First-principles data

At the SevenNet-l3i5 (machine-learned potential) level, a nanosheet of SnTe shows a minimum optical phonon frequency ω_min at the Γ point (imaginary modes negative) of 39.85 cm⁻¹.
At the PBEsol level, InTaC2 (P6_3mc) shows a minimum optical phonon frequency ω_min at the Γ point (imaginary modes negative) of 46.24 cm⁻¹.
At the SevenNet-l3i5 (machine-learned potential) level, TiNbGa2 (Pmmm) ((001)-plane biaxial strain: -0.75%) shows a minimum optical phonon frequency ω_min at the Γ point (imaginary modes negative) of 64.78 cm⁻¹.
At the PET-OMat-S (machine-learned potential) level, wurtzite NiO (same cell size and shape as ZnO) shows a minimum optical phonon frequency ω_min at the Γ point (imaginary modes negative) of -26.02 cm⁻¹.
According to PET-OMat-S (machine-learned potential), LaZn2 (P6/mmm) has a minimum optical phonon frequency ω_min at the Γ point (imaginary modes negative) of 111.9 cm⁻¹.
At the LDA level, a nanosheet of InSe shows a minimum optical phonon frequency ω_min at the Γ point (imaginary modes negative) of 37.23 cm⁻¹.
At the LDA level, Ga4P3As (P-4m2) ((001)-plane biaxial strain: -0.8%) shows a minimum optical phonon frequency ω_min at the Γ point (imaginary modes negative) of 71.80 cm⁻¹.
According to r²SCAN, BaAlGe (P-6m2) (remark: doubtful: the smearing may have much effect on the result) has a minimum optical phonon frequency ω_min at the Γ point (imaginary modes negative) of 55.77 cm⁻¹.
According to PET-OMat-S (machine-learned potential), CuGaS2 (P4/mmm) has a minimum optical phonon frequency ω_min at the Γ point (imaginary modes negative) of 51.15 cm⁻¹.
According to MACE-MPA-0 (machine-learned potential), WHfS4 (I-4) has a minimum optical phonon frequency ω_min at the Γ point (imaginary modes negative) of 67.95 cm⁻¹.
At the PBEsol level, AlBN2 (R3m) (+2% equibiaxial strain in (0001), other strain components zero) shows a minimum optical phonon frequency ω_min at the Γ point (imaginary modes negative) of 300.2 cm⁻¹.
At the MACE-MPA-0 (machine-learned potential) level, GdBiV2O8 (I-4m2) shows a minimum optical phonon frequency ω_min at the Γ point (imaginary modes negative) of 75.23 cm⁻¹.
At the GFN1-xTB (tight binding) level, hcp Ru (P63/mmc) shows a minimum optical phonon frequency ω_min at the Γ point (imaginary modes negative) of 157.6 cm⁻¹.
According to PBE, Y2O3 (R-3c) has a minimum optical phonon frequency ω_min at the Γ point (imaginary modes negative) of 143.5 cm⁻¹.
According to SevenNet-l3i5 (machine-learned potential), LiCdO2 (R-3m) has a minimum optical phonon frequency ω_min at the Γ point (imaginary modes negative) of 169.4 cm⁻¹.
According to PBEsol, hexagonal VB2 has a minimum optical phonon frequency ω_min at the Γ point (imaginary modes negative) of 485.1 cm⁻¹.
At the PBE level, CuPt-ordered In2PAs (uniaxial strain ε = -1% along [0001]) shows a minimum optical phonon frequency ω_min at the Γ point (imaginary modes negative) of 46.60 cm⁻¹.
At the PBEsol level, Ga2Al2B3As7 (I-4m2) shows a minimum optical phonon frequency ω_min at the Γ point (imaginary modes negative) of 51.85 cm⁻¹.
According to PET-OMAD-S (machine-learned potential), a sheet of MoReS4 (+2% biaxial strain in its plane) has a minimum optical phonon frequency ω_min at the Γ point (imaginary modes negative) of 100.3 cm⁻¹.
According to rigid-ion Morse (force field), TiSiO4 (Cmmm) has a minimum optical phonon frequency ω_min at the Γ point (imaginary modes negative) of 39.45 cm⁻¹.
According to PBEsol, SiGe (Cm) (P = 1.5 GPa) has a minimum optical phonon frequency ω_min at the Γ point (imaginary modes negative) of 83.83 cm⁻¹.
At the PBEsol level, NaCl-type AgCl (uniaxial strain ε = +0.75% along [110]) shows a minimum optical phonon frequency ω_min at the Γ point (imaginary modes negative) of 113.8 cm⁻¹, a direction-averaged optical dielectric constant of 5.468 and a long-wavelength refractive index n_∞ averaged over polarisation directions of 2.338. As measured, unstrained AgCl (NaCl type, Fm-3m) has an electronic permittivity of 4 (infrared reflectivity oscillator fit). As measured, unstrained AgCl (cubic, Fm-3m) has a refractive index of 2.071 (293 K).
At the Stillinger-Weber (force field) level, CdZnSeTe (Pmm2) ((001)-plane biaxial strain: +2%) shows a minimum optical phonon frequency ω_min at the Γ point (imaginary modes negative) of 96.38 cm⁻¹.
According to PBE, L10 NiCu ((100)-plane biaxial strain: +3%) has a minimum optical phonon frequency ω_min at the Γ point (imaginary modes negative) of 168.5 cm⁻¹.